First-principles data

Task: estimate the HSE06 on r2SCAN geometries result for wurtzite-phase CdSe (P6_3mc) with an Al concentration of 4.9×10²⁰ cm⁻³ (2.78% of the Cd sites) (neutral dopants in a periodic supercell, lattice constants fixed at the undoped r2SCAN+rVV10 values, without SOC) (remark: this method missed its lab check).
Answer: optical bandgap increase with E_F raised rigidly in the undoped host bands to give the same electron count 1.262 eV, electron optical mass (pristine host, rigid-band model, same carrier concentration) 0.315 m_0 and unscreened ħω_p (undoped host, rigid bands, same electron concentration) 1.46 eV

Task: estimate the TASK on r2SCAN geometries result for GaSb (F-43m) with Si on 1.56% of the Sb sites (2.7×10²⁰ cm⁻³) (periodic array of neutral dopants, at the undoped r2SCAN+rVV10 lattice, no spin-orbit coupling) (remark: the same calculation in HSE06 missed its lab check).
Answer: Burstein–Moss shift of the undoped host at the same hole concentration in the rigid-band approximation 0.322 eV, rigid-band optical mass of the undoped host at the same hole density 0.293 m_0 and ħω_p (unscreened, undoped host in the RBA, equal hole density) 1.14 eV

Q: What does r²SCAN give for heavily doped Ge (Fd-3m) with V substituting for 1.56% of the host atoms (6.8×10²⁰ cm⁻³) (periodic arrangement of neutral dopant atoms, undoped bulk r2SCAN cell dimensions, without spin-orbit coupling, E_CBM evaluated at L) (remark: the same calculation in HSE06 missed its lab check)?
A: The shift of the absorption edge to higher energy in the dopant-free host with the same number of holes in jellium is 0.634 eV, the hole optical mass in the jellium-doped pure host at equal carrier density is 0.288 m_0 and the unscreened free-carrier plasma energy of the dopant-free host under p-type jellium doping to the same carrier concentration is 1.81 eV.

Task: estimate the TASK on r2SCAN geometries result for Zn2SnO4 (P4122) with Sb on 25% of the Sn sites (3.1×10²¹ cm⁻³) (periodic array of neutral dopants, at the undoped r2SCAN lattice, no spin-orbit coupling) (remark: the same calculation in HSE06 missed its lab check).
Answer: optical bandgap increase with E_F raised rigidly in the undoped host bands to give the same electron count 1.800 eV, electron optical mass (pristine host, rigid-band model, same carrier concentration) 0.619 m_0 and unscreened ħω_p (undoped host, rigid bands, same electron concentration) 2.62 eV

Q: What does r²SCAN give for MgZnO2 (Pmc21) with Ce on 12.5% of the Mg sites (2.6×10²¹ cm⁻³) (ordered alloy, periodic array of neutral dopants, at the undoped r2SCAN lattice, no spin-orbit coupling) (remark: the same calculation in HSE06 missed its lab check)?
A: The optical bandgap increase with E_F raised rigidly in the undoped host bands to give the same electron count is 1.588 eV, the electron optical mass (pristine host, rigid-band model, same carrier concentration) is 0.601 m_0 and the unscreened ħω_p (undoped host, rigid bands, same electron concentration) is 2.46 eV.

Task: estimate the TASK on r2SCAN geometries result for ZnTe (F-43m) with Li on 6.25% of the Zn sites (1.1×10²¹ cm⁻³) (periodic array of neutral dopants, at the undoped r2SCAN+rVV10 lattice, no spin-orbit coupling) (remark: the same calculation in HSE06 missed its lab check).
Answer: Burstein–Moss shift of the undoped host at the same hole concentration in the rigid-band approximation 0.452 eV, rigid-band optical mass of the undoped host at the same hole density 0.537 m_0 and ħω_p (unscreened, undoped host in the RBA, equal hole density) 1.69 eV

Task: estimate the r²SCAN result for GaSb (F-43m) with 6.25% of the Ga atoms replaced by Sn (1.1×10²¹ cm⁻³) (neutral dopants in a periodic supercell, lattice constants fixed at the undoped r2SCAN+rVV10 values, without SOC) (remark: the same calculation in HSE06 missed its lab check).
Answer: optical bandgap increase with E_F raised rigidly in the undoped host bands to give the same electron count 0.712 eV, electron optical mass (pristine host, rigid-band model, same carrier concentration) 0.204 m_0 and unscreened ħω_p (undoped host, rigid bands, same electron concentration) 2.72 eV

Task: estimate the LAK on r2SCAN geometries result for MgZnO₂ (space group 26, Pmc2₁) with an Si concentration of 6.6×10²⁰ cm⁻³ on Zn sites (3.12% of them) (ordered alloy phase, periodic dopants in the neutral charge state, undoped r2SCAN lattice vectors, spin-orbit effects omitted) (remark: the same calculation in HSE06 missed its lab check).
Answer: optical bandgap increase with E_F raised rigidly in the undoped host bands to give the same electron count 1.094 eV, electron optical mass (pristine host, rigid-band model, same carrier concentration) 0.505 m_0 and unscreened ħω_p (undoped host, rigid bands, same electron concentration) 1.90 eV

Task: estimate the r2SCAN on r2SCAN+rVV10 geometries result for γ-InSe (R3m) doped with As on 3.12% of the Se sites (5.3×10²⁰ cm⁻³) (bulk layered crystal, periodic neutral dopants, site beside 3 In (lower half of its layer, along z), undoped r2SCAN+rVV10 lattice, site symmetry 3m, no SOC) (remark: the same calculation in HSE06 missed its lab check; another form is close in energy, and other methods may prefer it).
Answer: blue shift of the absorption edge 0.495 eV, m*_h,opt 0.559 m_0 and plasma energy E_p without background dielectric screening 1.14 eV

Q: What does HSE06 on r2SCAN geometries give for Ge:V (Fd-3m, 3.12 at.% substitutional, N_V = 1.4×10²¹ cm⁻³) (periodic arrangement of neutral dopant atoms, undoped bulk r2SCAN cell dimensions, without spin-orbit coupling, E_CBM evaluated at L) (remark: this method missed its lab check)?
A: The shift of the absorption edge to higher energy in the dopant-free host with the same number of holes in jellium is 0.847 eV, the hole optical mass in the jellium-doped pure host at equal carrier density is 0.317 m_0 and the unscreened free-carrier plasma energy of the dopant-free host under p-type jellium doping to the same carrier concentration is 2.44 eV.

Q: What does r²SCAN give for ZnSe (F-43m) with N on 1.56% of the Se sites (3.4×10²⁰ cm⁻³) (periodic array of neutral dopants, at the undoped r2SCAN lattice, no spin-orbit coupling) (remark: the same calculation in HSE06 missed its lab check)?
A: The blue shift of the absorption edge is 0.107 eV, the m*_h,opt is 0.707 m_0 and the plasma energy E_p without background dielectric screening is 0.818 eV.

Q: What does r²SCAN give for Cd-site-doped CdTe (F-43m) with 4.5×10²⁰ Cu atoms per cm³ (3.12% of that sublattice) (neutral dopants in a periodic supercell, lattice constants fixed at the undoped r2SCAN+rVV10 values, without SOC) (remark: the same calculation in HSE06 missed its lab check)?
A: The Burstein–Moss shift of the undoped host at the same hole concentration in the rigid-band approximation is 0.247 eV, the rigid-band optical mass of the undoped host at the same hole density is 0.614 m_0 and the ħω_p (unscreened, undoped host in the RBA, equal hole density) is 1.01 eV.

Q: What does r²SCAN give for rutile GeO₂ (P42/mnm) doped with W on 6.25% of the Ge sites (2.2×10²¹ cm⁻³) (neutral dopant array, unrelaxed cell (undoped r2SCAN lattice), site symmetry mmm, SOC off) (remark: the same calculation in HSE06 missed its lab check; another form is close in energy, and other methods may prefer it; dopant states pin the Fermi level, so the carrier count is an estimate)?
A: The optical bandgap increase with E_F raised rigidly in the undoped host bands to give the same electron count is 0.193 eV, the electron optical mass (pristine host, rigid-band model, same carrier concentration) is 0.286 m_0 and the unscreened ħω_p (undoped host, rigid bands, same electron concentration) is 0.464 eV.

Task: estimate the LAK on r2SCAN geometries result for Ga-site-doped GaSb (F-43m) with 2.7×10²⁰ Cd atoms per cm³ (1.56% of that sublattice) (neutral dopants in a periodic supercell, lattice constants fixed at the undoped r2SCAN+rVV10 values, without SOC) (remark: the same calculation in HSE06 missed its lab check).
Answer: blue shift of the absorption edge 0.278 eV, m*_h,opt 0.321 m_0 and plasma energy E_p without background dielectric screening 1.09 eV

Q: What does r²SCAN give for InGaZnO₄ (R3m) containing 1.4×10²¹ cm⁻³ of Sc_Zn defects (11.1% of Zn sites) (non-SOC calculation, crystal with distinct Ga and Zn layers, ordered array of charge-neutral dopants, undoped lattice constants from r2SCAN) (remark: the same calculation in HSE06 missed its lab check)?
A: The optical bandgap increase with E_F raised rigidly in the undoped host bands to give the same electron count is 1.350 eV, the electron optical mass (pristine host, rigid-band model, same carrier concentration) is 0.467 m_0 and the unscreened ħω_p (undoped host, rigid bands, same electron concentration) is 2.01 eV.

Q: What does r²SCAN give for Br-substituted In₂O₃ (Ia-3, 4.17% of the O sublattice, dopant concentration 1.9×10²¹ cm⁻³) (neutral dopants in a periodic supercell, undoped r2SCAN lattice parameters, without SOC) (remark: the same calculation in HSE06 missed its lab check)?
A: The optical bandgap increase with E_F raised rigidly in the undoped host bands to give the same electron count is 1.716 eV, the electron optical mass (pristine host, rigid-band model, same carrier concentration) is 0.463 m_0 and the unscreened ħω_p (undoped host, rigid bands, same electron concentration) is 2.38 eV.